Calculated properties

[DFT-PBEsol] CdCo3Ge2 in P6/mmm: lowest optical phonon at the zone centre (negative if imaginary) = 54.57 cm⁻¹
[PET-OMat-S (machine-learned potential)] Mg2SiGeP3Bi in P1: formation energy = -0.21 eV/atom
[DFT-r2SCAN] barium hexafluoroplatinate (BaPtF₆) in R-3m: calculated smallest direct gap = 3.166 eV
[DFT-PBEsol] magnesium cadmium zinc sulfide MgCd₂Zn₂S₅ in Imm2, +0.5% isotropic strain within the (001) plane: volume = 22.0 Å³/atom